With HSE06-D3(BJ)//r2SCAN+rVV10, we obtain for the ligand transfer F* + BI3 → I* + BFI2, which hands I to a top Al atom (originally bonded to 3 O and 3 F) on fluorinated α-Al2O3(0001) with 15.3 F/nm² (surface unit cell of 1.37 nm²) (remark: not checked against measurements; a surface atom is also pulled from its site; the product has a lower form) a reaction energy (from the separated reactants to the separated products) of 2.09 eV and a desorption energy of the gaseous product of 0.63 eV.